formula, symmetry, system, theory, density of states within about 0.2 eV of the Fermi level [states/eV per atom]
SnPbAg2S4, "C2/m, no. 12", -1.6% uniaxial strain along [100], PBE+D3, 0.215